Simulation summary

1. Ca2PdPt3Sb4 (space group P-4m2): DFT-r2SCAN free-carrier plasma energy without interband screening 4.12 eV, smallest eigenvalue of the unscreened plasma frequency tensor 3.60 eV, lowest plasmon energy 13.93 eV, −Re(ε)/Im(ε) at a wavelength of 633 nm 0.56, solar absorptance αs (opaque) 42 %, daylight transmittance of a 10 nm film 47 %
2. Sr₂MgPd₃Ge₄ (space group P4̄m2, No. 115): DFT-r2SCAN free-carrier plasma energy without interband screening 4.80 eV, smallest eigenvalue of the unscreened plasma frequency tensor 3.47 eV, lowest plasmon energy 12.99 eV, −Re(ε)/Im(ε) at a wavelength of 633 nm 0.93, solar absorptance αs (opaque) 35 %, daylight transmittance of a 10 nm film 46 %
3. Ba₂PdAu₃Sb₄ (space group P4̄m2, No. 115): r2SCAN+rVV10 free-carrier plasma energy without interband screening 3.87 eV, smallest eigenvalue of the unscreened plasma frequency tensor 2.54 eV, lowest plasmon energy 11.52 eV, solar absorptance αs (opaque) 45 %, daylight transmittance of a 10 nm film 32 %, width of the hyperbolic frequency range 0.00 eV
4. Ti₂CBi (space group R3̄m, No. 166): DFT-r2SCAN free-carrier plasma energy without interband screening 5.30 eV, smallest eigenvalue of the unscreened plasma frequency tensor 3.05 eV, lowest plasmon energy 15.65 eV, −Re(ε)/Im(ε) at a wavelength of 633 nm 0.23, solar absorptance αs (opaque) 40 %, daylight transmittance of a 10 nm film 27 %
5. MgNi₂Ga₅ (space group Immm, No. 71): DFT-r2SCAN free-carrier plasma energy without interband screening 5.54 eV, smallest eigenvalue of the unscreened plasma frequency tensor 5.19 eV, lowest plasmon energy 14.71 eV, −Re(ε)/Im(ε) at a wavelength of 633 nm 0.25, solar absorptance αs (opaque) 34 %, daylight transmittance of a 10 nm film 21 %
6. PtAuIn₂ (space group P3̄m1, No. 164): DFT-r2SCAN free-carrier plasma energy without interband screening 7.28 eV, smallest eigenvalue of the unscreened plasma frequency tensor 5.37 eV, lowest plasmon energy 11.15 eV, −Re(ε)/Im(ε) at a wavelength of 633 nm 1.0, solar absorptance αs (opaque) 30 %, daylight transmittance of a 10 nm film 38 %
7. LaAuZn₃ (space group I4mm, No. 107): DFT-r2SCAN free-carrier plasma energy without interband screening 5.13 eV, smallest eigenvalue of the unscreened plasma frequency tensor 4.51 eV, lowest plasmon energy 11.68 eV, −Re(ε)/Im(ε) at a wavelength of 633 nm 0.70, solar absorptance αs (opaque) 32 %, daylight transmittance of a 10 nm film 33 %
8. HoCuSb₂ (space group P4/nmm, No. 129): DFT-r2SCAN free-carrier plasma energy without interband screening 5.07 eV, smallest eigenvalue of the unscreened plasma frequency tensor 2.33 eV, lowest plasmon energy 15.43 eV, solar absorptance αs (opaque) 45 %, daylight transmittance of a 10 nm film 26 %, width of the hyperbolic frequency range 0.00 eV
9. Y6SbTe2Se3 (space group C2/m): r2SCAN+rVV10 free-carrier plasma energy without interband screening 3.36 eV, smallest eigenvalue of the unscreened plasma frequency tensor 2.60 eV, lowest plasmon energy 15.87 eV, −Re(ε)/Im(ε) at a wavelength of 633 nm 0.23, solar absorptance αs (opaque) 50 %, daylight transmittance of a 10 nm film 63 %
10. HfNiIr (space group P6₃/mmc, No. 194): DFT-r2SCAN free-carrier plasma energy without interband screening 4.43 eV, smallest eigenvalue of the unscreened plasma frequency tensor 4.21 eV, lowest plasmon energy 15.47 eV, solar absorptance αs (opaque) 46 %, daylight transmittance of a 10 nm film 22 %, width of the hyperbolic frequency range 0.00 eV
11. Mg₂Pt₃Ge (space group R3̄m, No. 166): DFT-r2SCAN free-carrier plasma energy without interband screening 4.19 eV, smallest eigenvalue of the unscreened plasma frequency tensor 2.98 eV, lowest plasmon energy 16.28 eV, −Re(ε)/Im(ε) at a wavelength of 633 nm 0.23, solar absorptance αs (opaque) 39 %, daylight transmittance of a 10 nm film 21 %
12. TaCo₉Al₂ (space group P4/mmm, No. 123): DFT-r2SCAN free-carrier plasma energy without interband screening 4.12 eV, smallest eigenvalue of the unscreened plasma frequency tensor 2.37 eV, lowest plasmon energy 17.01 eV, −Re(ε)/Im(ε) at a wavelength of 633 nm 0.03, solar absorptance αs (opaque) 41 %, daylight transmittance of a 10 nm film 22 %
13. ScFeBC (space group P4/nmm): DFT-r2SCAN free-carrier plasma energy without interband screening 3.73 eV, smallest eigenvalue of the unscreened plasma frequency tensor 3.55 eV, lowest plasmon energy 13.22 eV, solar absorptance αs (opaque) 48 %, daylight transmittance of a 10 nm film 29 %, width of the hyperbolic frequency range 0.00 eV
14. Ti2Co6C (space group Fm-3m): DFT-r2SCAN free-carrier plasma energy without interband screening 2.22 eV, lowest plasmon energy 10.66 eV, solar absorptance αs (opaque) 39 %, daylight transmittance of a 10 nm film 8 %, avg. Im ε_inter for λ from 800 to 2500 nm 32
15. NdIr₃B₂ (space group P6/mmm, No. 191): DFT-r2SCAN free-carrier plasma energy without interband screening 4.26 eV, smallest eigenvalue of the unscreened plasma frequency tensor 3.51 eV, lowest plasmon energy 15.86 eV, solar absorptance αs (opaque) 45 %, daylight transmittance of a 10 nm film 21 %, width of the hyperbolic frequency range 0.00 eV
16. YCuAg (space group P2₁/c, No. 14): DFT-r2SCAN free-carrier plasma energy without interband screening 3.13 eV, smallest eigenvalue of the unscreened plasma frequency tensor 2.95 eV, lowest plasmon energy 10.91 eV, −Re(ε)/Im(ε) at a wavelength of 633 nm 0.68, solar absorptance αs (opaque) 36 %, daylight transmittance of a 10 nm film 35 %
17. MgPt₄ (space group Imma, No. 74): DFT-r2SCAN free-carrier plasma energy without interband screening 5.16 eV, smallest eigenvalue of the unscreened plasma frequency tensor 3.95 eV, lowest plasmon energy 22.92 eV, −Re(ε)/Im(ε) at a wavelength of 633 nm 0.59, solar absorptance αs (opaque) 29 %, daylight transmittance of a 10 nm film 18 %
18. Zr2RuIr3Si4 (space group P-4m2): DFT-r2SCAN free-carrier plasma energy without interband screening 3.94 eV, smallest eigenvalue of the unscreened plasma frequency tensor 2.51 eV, lowest plasmon energy 21.41 eV, solar absorptance αs (opaque) 48 %, daylight transmittance of a 10 nm film 23 %, width of the hyperbolic frequency range 0.00 eV
19. BaCaAuSi₃ (space group Fmmm, No. 69): DFT-r2SCAN free-carrier plasma energy without interband screening 1.62 eV, smallest eigenvalue of the unscreened plasma frequency tensor 1.13 eV, lowest plasmon energy 12.08 eV, solar absorptance αs (opaque) 57 %, daylight transmittance of a 10 nm film 25 %, width of the hyperbolic frequency range 0.00 eV
20. Ni₂CuAuZn₄ (space group R3̄m, No. 166): DFT-r2SCAN free-carrier plasma energy without interband screening 6.66 eV, smallest eigenvalue of the unscreened plasma frequency tensor 6.00 eV, lowest plasmon energy 13.09 eV, −Re(ε)/Im(ε) at a wavelength of 633 nm 0.70, solar absorptance αs (opaque) 30 %, daylight transmittance of a 10 nm film 40 %
21. Co8N (space group Fm-3m): DFT-r2SCAN free-carrier plasma energy without interband screening 3.14 eV, −Re(ε)/Im(ε) at a wavelength of 633 nm 0.19, solar absorptance αs (opaque) 37 %, daylight transmittance of a 10 nm film 19 %, avg. Im ε_inter for λ from 800 to 2500 nm 59
22. Ti₄Sn₂BN (space group P3̄m1, No. 164): DFT-r2SCAN free-carrier plasma energy without interband screening 4.11 eV, smallest eigenvalue of the unscreened plasma frequency tensor 2.64 eV, lowest plasmon energy 15.39 eV, solar absorptance αs (opaque) 45 %, daylight transmittance of a 10 nm film 21 %, width of the hyperbolic frequency range 0.00 eV
23. Mg2AgAl2 (space group C2/m): DFT-r2SCAN free-carrier plasma energy without interband screening 7.02 eV, smallest eigenvalue of the unscreened plasma frequency tensor 5.05 eV, lowest plasmon energy 12.41 eV, −Re(ε)/Im(ε) at a wavelength of 633 nm 0.71, solar absorptance αs (opaque) 22 %, daylight transmittance of a 10 nm film 12 %
24. ordered Ba₀.₂₅Sr₀.₂₅Ca₀.₅Ag (space group R3̄m, No. 166): DFT-r2SCAN free-carrier plasma energy without interband screening 4.16 eV, smallest eigenvalue of the unscreened plasma frequency tensor 4.06 eV, lowest plasmon energy 7.03 eV, solar absorptance αs (opaque) 40 %, daylight transmittance of a 10 nm film 38 %, width of the hyperbolic frequency range 0.00 eV